DFT results

Task: estimate the r2SCAN result for TiHfN (space group P3m1).
Answer: total magnetic moment per atom 0.08 μB/atom

Task: estimate the r2SCAN result for LaPd7O12 (space group Im-3).
Answer: total magnetic moment per atom 0.05 μB/atom